Calculated properties

When a Zn atom (bonded to 4 O; 3.98 Å from the defect) at an O vacancy holding one H (charge +1; as H on metal; the missing O was bonded to 2 In and 1 Ga; nearest metals Ga at 1.8 Å, In at 2.3 Å, In at 2.7 Å, Zn at 3.2 Å and In at 3.5 Å) in InGaZnO<sub>4</sub> (amorphous, low density, 4.75 g/cm³) is calculated with r²SCAN (remark: such values missed their lab check; a learned potential made the glass), the C_Q (e²qQ/h) of ⁶⁷Zn is 30.4 MHz and the asymmetry η<sub>Q</sub> of the quadrupole coupling tensor is 0.44. When the gas-phase reaction AlMe3(NH3) → AlMe3 + NH3 is calculated with r²SCAN-D4//PBE0-D3(BJ) (remark: this method missed its lab check), the bond dissociation enthalpy, ΔH_298 is 100.1 kJ mol⁻¹. We ran r²SCAN ΔSCF on r²SCAN+rVV10 geometries on a C atom (in C10H18HfNO; bonded to 3 H and N; one of 2 alike) of the adsorbed product of the step O-Hf(C5H5)(NMe2)2* + iPrOH → O-Hf(C5H5)(NMe2)(OiPr)* + HNMe2 (earlier: HfCp(NMe2)3 binds at O-H and loses NMe2 as HNMe2) on SiO<sub>2</sub>(101) (α-cristobalite, single SiOH: 4.9 nm⁻²) (adsorbate coverage of 0.61 per nm²) (remark: not checked against measurements; the product may have lower forms) and found that its C 1s core-level shift relative to C bonded to 3 H and one N in gas-phase CpHf(NMe2)3 is 0.11 eV, its initial-state contribution to the C 1s core-level shift relative to C bonded to 3 H and N in gas-phase HfCp(NMe2)3 is 0.67 eV and its C 1s final-state shift with respect to C bonded to 3 H and N in the free HfCp(NMe2)3 molecule is -0.56 eV. When the (F<sub>O</sub>–Al<sub>Sn</sub>) defect complex in rutile tin(IV) oxide (P4<sub>2</sub>/mnm, tetragonal) (ground-state configuration in each charge state) is calculated with HSE06 (remark: not checked against measurements), the lowest eigenvalue of the elastic dipole tensor in charge state 0 (positive for lattice expansion) is -15.8 eV, the second-largest principal component of the elastic dipole tensor for charge state 0 (positive if the defect expands the lattice) is -12.8 eV and the largest principal value of the elastic dipole tensor in charge state 0 (positive for lattice expansion) is 0.2 eV. We ran HISS on a-In-Ga-Zn-O (In:Ga:Zn = 1:1:4) containing an H_i defect (156-atom model no. 1) (remark: a learned potential made the glass; the activation energy is too high, to judge by measurements; the highest saddle's energy is only estimated) and found that its percolation threshold energy for long-range hopping above the most stable site, charge state +1 is 1.35 eV. We ran PW6B95-D3(BJ)//ωB97X-D3(BJ) on the addition channel of the gas-phase CrO<sub>2</sub>Cl<sub>2</sub> + H<sub>2</sub> reaction leading to Cr(OH)<sub>2</sub>Cl<sub>2</sub> (remark: not checked against measurements) and found that its enthalpy of reaction at 298 K is -253.8 kJ mol⁻¹. When Ni(CO)<sub>4</sub> adsorbed on the mixed aluminum/nickel-terminated (110) face of NiAl already covered with 6.4 CO species per square nanometer (surface cell area 0.94 nm²) is calculated with rev-vdW-DF2 (remark: this method missed its lab check on clean surfaces; it binds differently on the clean surface), the weakening of adsorption relative to the clean surface (positive if weaker) is 0.21 eV. We ran HSE06 on an N dangling bond bonded to three Ga in the Al<sub>2</sub>O<sub>3</sub>/Al<sub>0.25</sub>Ga<sub>0.75</sub>N(0001) interfacial region (1.0 Å into the Al0.25Ga0.75N from interface 2, the N face, (000-1), of Al0.25Ga0.75N against Al2O3, total charge 0, reaction: N• + H2 → N-H + H) (remark: one path at one site in one model; not checked against measurements) and found that its reaction energy is -0.57 eV. We ran RPBE//rev-vdW-DF2 on the reaction Ti(N(CH3)2)N* → TiN* + N(CH3)2* on N/Ti-terminated TiN(100) (remark: this method puts whole depositions too far uphill) and found that its ΔE of reaction with adsorbates at infinite separation is 1.09 eV. When the point defect V<sub>Al</sub> in sapphire (aluminium oxide) (charge +3, spin 2, about C1 symmetry, nucleus: O with 3 Al at 1.88 to 1.96 Å, with the most spin, mean of 3 alike) is calculated with PBEsol on HSE06 geometries (remark: a lower, rearranged state exists; the state is in doubt; the ground state is unsure), the ¹⁷O A<sub>iso</sub> is -7.56 MHz, the ¹⁷O axial hyperfine parameter b with A∥ = a + 2b is -22.3 MHz, the ¹⁷O quadrupolar coupling constant C<sub>Q</sub> is -8.40 MHz and the atomic spin population (Voronoi partitioning) is 0.624 electrons. We ran r²SCAN on a Ga atom (bonded to 4 O; 2.68 Å from the defect) at an O vacancy holding one H (charge +1; as H on metal; the missing O was bonded to 1 In and 3 Ga; nearest metals Ga at 1.8 Å, In at 2.0 Å, Ga at 2.5 Å, Ga at 2.7 Å and Ga at 3.0 Å) in a-InGaO (In:Ga = 1:1) (remark: not checked against measurements; a learned potential made the glass; without the cell's charged background, about 0.2 eV higher per unit of positive charge; with the core hole its sign may differ) and found that its initial-state gallium 1s core-electron binding energy minus its mean value in the film without defects is 0.35 eV and its ΔE<sub>B</sub>(Ga 1s, initial state) with respect to the same site in the defect-free cell is 0.24 eV. We ran harmonic transition-state theory on optB88-vdW//rev-vdW-DF2 on the elementary step *Zn(C<sub>2</sub>H<sub>5</sub>) + *RhF<sub>6</sub> → *Zn(C<sub>2</sub>H<sub>5</sub>)F + *RhF<sub>5</sub> on the Rh(111) surface (remark: the same calculation in rev-vdW-DF2 missed its lab check on barriers; the saddle is only one stage's, and another may be higher; a lower minimum than the products' lies just after the saddle; DFT didn't follow the whole path) and found that its log10 of the reverse reaction rate per site in s⁻¹ at unit coverages and 300 °C is 1.4.